{"formula": "NbTaZr", "sg": "No. 156", "xc": "PET-OMat-S (machine-learned potential)", "G_Hill [GPa]": 29.60, "E_Hill [GPa]": 82.74, "elastic constant C11 [GPa]": 171.0, "elastic constant C12 [GPa]": 124.4, "elastic constant C13 [GPa]": 111.0, "elastic constant C33 [GPa]": 179.9}
{"formula": "Cu4RuHf", "sg": "No. 216", "xc": "WC", "density of states within about 0.2 eV of the Fermi energy [states/eV per atom]": 0.936}
{"formula": "V2ZrB6", "sg": "No. 191", "xc": "WC", "enthalpy of formation [eV/atom]": -0.8}
{"formula": "LiCsTeBrCl5", "sg": "No. 1", "xc": "PET-OMAD-S (machine-learned potential)", "enthalpy of formation [eV/atom]": -1.2}